First-principles data

optB88-vdW gives a neutral Ga-on-Te antisite in MgGaAlSe3Te (space group P1) (35-atom cell, from the pure elements) (remark: doubtful: it includes the strain energy of another functional's geometry) an E_f of 2.3 eV.

DFT-LDA gives a neutral Cu antisite on the In site in Au4Cu3In (space group C2/m, monoclinic) (32-atom supercell, elemental reference states) (remark: doubtful: it includes the strain energy of another functional's geometry) an E_f of 1.0 eV.

MACE-MPA-0 (machine-learned potential) gives a neutral Fe antisite on the Si site in ScFe4Si2 (space group P4_2/mnm, tetragonal) (28-atom supercell, elemental reference states) an E_f of 2.0 eV.

SevenNet-l3i5 (machine-learned potential) gives the neutral B interstitial in Ag4Al3 (space group P1, triclinic) (28-atom simulation cell, Al-rich chemical potentials) an E_f of 1.2 eV.

rMS-RPBEl gives a neutral P vacancy in B4N3P (space group Amm2) (64-atom cell, from the pure elements) (remark: doubtful: it includes the strain energy of another functional's geometry) an E_f of 0.7 eV.

OFR2 gives a neutral Cu antisite on the As site (4-fold site) in Ca3Cu2Ni2As4 (space group P-3m1, trigonal) (33-atom supercell, elemental reference states) (remark: doubtful: it includes the strain energy of another functional's geometry) an E_f of 2.6 eV.

GGA-PBEsol predicts that a neutral Ga vacancy (site 1 of 2) in InGa2Al4P7 (space group Imm2, orthorhombic) (28-atom supercell, elemental reference states) has an E_f of 3.1 eV.

HSE predicts that a neutral Cu antisite on the Rh site (4-fold site) in Sc2Rh5CuB2 (space group P4/mbm, tetragonal) (40-atom supercell, elemental reference states) (remark: doubtful: it includes the strain energy of another functional's geometry) has an E_f of 1.6 eV.

PET-OMat-S (machine-learned potential) predicts that a neutral Ta vacancy in Ta2MnCo (space group P4/mmm) (32-atom cell, from the pure elements) has an E_f of 2.7 eV.

GGA-PBEsol predicts that a neutral Al antisite on the Sr site in SrAl (space group Cmcm, orthorhombic) (32-atom simulation cell, Al-rich chemical potentials) has an E_f of 0.2 eV.

HSE predicts that the neutral H interstitial in La5Zn3 (space group P4/mmm, tetragonal) (32-atom simulation cell, Zn-rich chemical potentials) (remark: doubtful: it includes the strain energy of another functional's geometry) has an E_f of -1.0 eV.

DFT-LDA predicts that a neutral Al vacancy (next to 1 P and 3 Sb) in GaAl4PSb4 (space group Cm, monoclinic) (30-atom supercell, elemental reference states) (remark: doubtful: it includes the strain energy of another functional's geometry) has an E_f of 2.9 eV.

PET-OMAD-S (machine-learned potential) gives neutral interstitial S in ordered Cd0.5Zn0.5S (space group F-43m, cubic) (32-atom supercell, elemental reference states) an E_f of 1.7 eV.

PET-OMat-S (machine-learned potential) predicts that a neutral Pd antisite on the Au site in Pd2AuAg2In2 (space group C2/m, monoclinic) (28-atom supercell, elemental reference states) has an E_f of -0.3 eV.

r2SCAN+rVV10 predicts that a neutral Te antisite on the Nb site in NbTe5 (space group Cmcm, orthorhombic) (36-atom simulation cell, Nb-rich chemical potentials) (remark: doubtful: it includes the strain energy of another functional's geometry) has an E_f of 3.5 eV.

GGA-PBEsol predicts that the neutral B interstitial in La2RuSi (space group R3m, rhombohedral) (28-atom supercell, elemental reference states) has an E_f of 0.4 eV.